Computed values

CaZn2P2 (space group P-3m1) was studied in an estimate of the branch point (r²SCAN), where its branch-point energy relative to the valence band maximum equals 0.17 eV. Within r²SCAN+rVV10, Pm-3m NdZn(100) on Fm-3m MgO(100) is found to have a shortest distance across the interface of 2.03 Å and an interface dipole of 1.75 eV. P63/mmc Dy(0001) on Fm-3m TiC(100) was studied in r²SCAN+rVV10, where its ideal work of separation equals 2.89 J m-2, its shortest distance across the interface equals 2.40 Å and its V_CPD equals -1.25 eV. Within r²SCAN+rVV10, bcc Na(110) on top of cubic CoAl(110) is found to have an ideal work of separation of 1.41 J m-2, a shortest distance across the interface of 2.75 Å and a V_CPD of -2.12 eV. 4H-CdBr2(0001) [4H polytype]/trigonal MgBr2(0001) was studied in r²SCAN+rVV10 with HSE06 band edges, where its valence band offset of CdBr2 with respect to MgBr2 equals 0.103 eV and its conduction band offset of CdBr2 with respect to MgBr2 equals -1.47 eV. Within HSE06 with spin–orbit coupling, the Al0.1875Ga0.8125N/Al0.125Ga0.875N heterojunction (substrate: Al0.1875Ga0.8125N(10−10)) is found to have a conduction band offset of Al0.125Ga0.875N with respect to Al0.1875Ga0.8125N of -0.0675 eV, a calculated E_g(Al0.1875Ga0.8125N) of 3.62 eV and a calculated E_g(Al0.125Ga0.875N) of 3.52 eV. phase III KNO3(11-20) on top of hexagonal MoTe2(0001) was studied in r²SCAN+rVV10, where its ideal work of separation equals 0.214 J m-2, its shortest distance across the interface equals 3.29 Å and its interface dipole equals -0.182 eV. orthorhombic Cu3Ge(001) on top of hexagonal GaN(10-10) was studied in r²SCAN+rVV10 with HSE06 band edges (remark: this method failed a lab check: a barrier's change between two metals on one substrate), where its n-SBH equals 1.47 eV and its p-SBH equals 1.72 eV. R-3m PdCoO2(0001) on I4/mmm In(101) was studied in r²SCAN+rVV10, where its ideal work of separation equals 3.67 J m-2, its shortest distance across the interface equals 2.51 Å and its V_CPD equals 0.425 eV. Within derived from HSE06 and from an estimate of the branch point (r²SCAN+rVV10), Zn2AsI (space group I-42d) is found to have a shifted BPE referenced to the top of the valence band of 1.152 eV. Within r²SCAN+rVV10 with HSE06 band edges, tetragonal AgAlS2(101)/tetragonal BaTiO3(110), fit 2 is found to have a valence band offset of AgAlS2 with respect to BaTiO3 of 2.41 eV and a conduction band offset of AgAlS2 with respect to BaTiO3 of 2.32 eV. Within r²SCAN+rVV10, bcc Ta(110) on top of scheelite-type ZrGeO4(001), fit 2 is found to have a shortest distance across the interface of 2.03 Å and an interface dipole of 0.635 eV.